Computed values

The initial uptake of HfCl4 after the inhibitor 1,3-diisopropylimidazol-2-ylidene (100 Pa; a full layer wherever it stays) on bare W(110) versus amorphous SiO2 with 4.1 OH per nm² (precursor at 10 Pa) was studied in transition-state theory on optB88-vdW//r2SCAN+rVV10 (no better than guessing on published processes) (remark: r2SCAN+rVV10 missed its lab check on sticking probabilities; first steps on ideal surfaces, not a film's selectivity; one patch of a glass that a learned potential made; the slab has a lower form; this approach missed its lab check on selectivity; uptake on SiO2 may be too high; uptake on W(110) may be too high), where its base-10 logarithm of the uptake rate on W(110) relative to SiO2 at 150 °C equals 0.0, its base-10 logarithm of the uptake rate on W(110) relative to SiO2 at 250 °C equals 0.0 and its base-10 logarithm of the uptake rate on W(110) relative to SiO2 at 350 °C equals -0.4.